Calculated properties

crystal & symmetry & case & theory & remark & result & experiment \\
\hline
Ba4PtO6 & R-3c & Rh substituting for Pt, 1 in 4 & DFT (PBEsol) & - & substitutional energy -0.12 eV & - \\
H6NC2OCl & P21/m & silicon at the nitrogen position, 1 of 4 replaced & LMBJ & - & theoretical electronic gap between occupied and empty levels 3.576 eV & - \\
FeIr7 & Fm-3m & neutral iridium vacancy defect (site 1 of 3), calculated in a cell of 32 atoms & DFT (PBEsol) & - & DOS within ~0.4 eV of EF 0.998 states/eV per atom; spin polarisation of the electronic states near the Fermi level 1.23 %; largest local magnetic moment (spin contribution) 2.603 μB & - \\
SrNbIr2Al & I-4m2 & - & DFT (r2SCAN) & - & a-axis length 4.258 Å; c 11.08 Å & - \\
Ti3TaRu4 & P4/mmm & - & BLYP & - & DOS within ~0.4 eV of EF 0.717 states/eV per atom & - \\
Ir2Rh7 & P-31m & nickel at the iridium position, 1 of 6 replaced & DFT (PBEsol) & - & substitutional energy 0.36 eV & - \\
chalcopyrite CuGaSe2 & I-42d & (110) surface, 7.9 Å film & rSCAN & - & EA 3.99 eV & CuGaSe2 (I-42d): electron affinity 4 eV \\
MnNiN2 & I-42d & (110) facet, 6.0-Å-thick slab & MACE-MPA-0 (machine-learned potential) & - & surface energy σ 0.74 J/m² & - \\
ordered InSe0.5S0.5 & P2/m & - & DFT (r2SCAN) & doubtful & effective mass of electrons 0.31 m_e & - \\
Hf5NbRh4 & P4/mmm & (110) surface, 9.3 Å film & vdW-DF2 & - & work function φ 4.31 eV & - \\
Mg3Ga2SnO8 & Cm & copper at the magnesium position (site 1 of 3), 1 of 6 replaced & PET-OMat-S (machine-learned potential) & - & substitutional energy 5.01 eV & - \\
Hf4NO & P-1 & neutral nitrogen vacancy defect, 36-site supercell, all Δμ = 0 relative to the elemental phases & hybrid DFT (HSE06) & doubtful: it includes the strain energy of another functional's geometry & defect formation energy 3.43 eV & - \\
LiVF6 & C2/m & neutral helium in an interstitial position, 32-site supercell, all Δμ = 0 relative to the elemental phases & DFT (PBEsol) & - & defect formation energy 0.11 eV & - \\
PtCu3 & I4/mmm & (100) surface, 3.7 Å film & rev-vdW-DF2 & doubtful & DOS within ~0.2 eV of EF 0.531 states/eV per atom & - \\
Ca3AgIn2 & P4/mmm & - & DFT (PBEsol) & - & lowest optical phonon frequency at Γ (imaginary shown as negative) 60.19 cm^-1 & - \\
ordered Ba0.5Sr0.5Al & Cmcm & - & DFT (r2SCAN) & - & enthalpy of formation -0.25 eV atom⁻¹ & - \\
MgAg3Ga3 & R-3m & (11-20) surface, 8.3 Å film & PET-OMAD-S (machine-learned potential) & - & surface energy σ 0.87 J/m² & - \\
Ru3PtPd2Si3 & Pm & - & r²SCAN+rVV10 & - & DOS within ~0.4 eV of EF 0.638 states/eV per atom & - \\
Co3Pd & I4/mmm & (100) facet, 3.6-Å-thick slab & DFT (r2SCAN) & - & mean distance to the closest neighbouring atom 2.430 Å; geometric slab thickness excluding atomic radii 2.261 Å; minimum nearest-neighbour distance 2.396 Å & - \\
CsCuZnSe2 & Cmme & sulfur at the selenium position, x_S = 25% & DD-PBE0+SOC & - & theoretical maximum bandgap in the neighbourhood of the Fermi energy 3.415 eV; theoretical electronic gap between occupied and empty levels 3.415 eV & - \\
NdRu4Sb12 & Im-3 & palladium at the ruthenium position, x_Pd = 12.5% & PBEsol+SOC & - & DOS within ~0.4 eV of EF 0.507 states/eV per atom; total magnetic moment per cell 6.115 μB; largest local magnetic moment (spin contribution) 3.124 μB; maximum on-site orbital magnetic moment (absolute value) 1.964 μB & - \\
melilite-type Sr2MgSi2O7 & - & gold at the magnesium position, 1 of 4 replaced & LMBJ & - & total magnetic moment per cell 1 μB; largest local magnetic moment (spin contribution) 0.512 μB & - \\
CsRbCa2Bi2 & P4mm & - & hybrid DFT (HSE06) & - & stiffness matrix element C44 5.70 GPa; Poisson's ratio (Voigt–Reuss–Hill average) 0.272; vL (polycrystal) 2.531 km s⁻¹; transverse elastic wave velocity in the polycrystal 1.416 km s⁻¹; θD^el 132.3 K & - \\
TiCu2 & P6/mmm & (10-10) facet, 7.3-Å-thick slab & EAM (force field) & - & surface energy σ 1.65 J/m² & - \\